First-principles data

As measured, VFe (Pm-3m) has an ordered moment of 0.91 μB (for Fe, ordered alloy, average Fe moment) and a saturation moment per atom of 0.49 μB (CuZn type, 0 K, ordered state). With r2SCAN meta-GGA, we obtain for the V-Fe compound VFe (Pm-3m, No. 221) a largest atom-resolved magnetic moment of 2.46 μ_B, a magnetization of 0.37 T and a magnitude of the spin polarization at the Fermi level of 33 %.
With r²SCAN+U, we obtain for K₉Co₇O₁₆ (potassium cobalt oxide) (P2, No. 3) a largest atom-resolved magnetic moment of 2.89 μ_B, a magnetization of 0.14 T and a FM stabilisation energy against the most favourable competing order of -215.1 meV per magnetic atom.